Simulation summary

thermal ALD of Ir on Ir(111) using sequential exposures to Ir(acac)(CO)<sub>2</sub>, NH<sub>3</sub> and H<sub>2</sub>, doses: 10 Pa for 2 s then 100 Pa for 10 s then 100 Pa for 10 s, with 5 s purges, acac: acetylacetonate
functional: a mean-field microkinetic model on rev-vdW-DF2 (worse than guessing on published processes)
remark: this model missed its lab check; the model has no sink for the precursor's carbon, so any that stays limits growth; self-limited growth, with solid C favoured
net Ir GPC at 200 °C: 1.4 atoms/nm²
net Ir GPC at 300 °C: 2.8 atoms/nm²